- LiClF<sub>6</sub> [R-3]: PET-MAD-S 1.6 (machine-learned potential) (remark: doubtful: it relaxed to a cell whose proportions differ from the given one's by over 8%; without LO-TO splitting) highest zone-center phonon frequency 663 cm-1
- Hg<sub>2</sub>CdMg<sub>3</sub>Te<sub>6</sub> [C2/m]: DFT (PBEsol) (remark: without LO-TO splitting) highest zone-center phonon frequency 230 cm-1
- ZnSr<sub>3</sub>N<sub>2</sub>O [P4/mmm]: DFT (LDA) (remark: without LO-TO splitting) highest zone-center phonon frequency 691 cm-1
- In<sub>3</sub>CuBa [Pm-3m]: SevenNet-0 (machine-learned potential) (remark: without LO-TO splitting) highest zone-center phonon frequency 153 cm-1
- Au<sub>4</sub>Hf [I4/m], +1% uniaxial strain along [001]: DFT (PBEsol) (remark: without LO-TO splitting) highest zone-center phonon frequency 142 cm-1
- Al<sub>2</sub>BaO<sub>4</sub> [P6<sub>3</sub>22], -0.75% uniaxial strain along [1-100]: DFT (PBEsol) (remark: without LO-TO splitting) highest zone-center phonon frequency 956 cm-1
- GeF3 [Fm-3m]: DFT (r2SCAN) (remark: without LO-TO splitting) highest zone-center phonon frequency 629 cm-1
- CaRb<sub>2</sub>I<sub>3</sub>Cl [Immm]: DFT (r2SCAN) (remark: without LO-TO splitting) highest zone-center phonon frequency 285 cm-1
- Al<sub>2</sub>CuRu [Fm-3m]: DFT (PBEsol) (remark: without LO-TO splitting) highest zone-center phonon frequency 326 cm-1
- BaSc$_{2}$Se$_{6}$Sr [Cm]: MACE-MPA-0+D3(BJ) (machine-learned potential) (remark: without LO-TO splitting) highest zone-center phonon frequency 269 cm-1
- K2HgSe2 [I4/mmm]: PET-OMat-S (machine-learned potential) (remark: without LO-TO splitting) highest zone-center phonon frequency 248 cm-1
- AlZr<sub>5</sub>C<sub>2</sub> [P-6m2]: PET-OMAD-S (machine-learned potential) (remark: without LO-TO splitting) highest zone-center phonon frequency 560 cm-1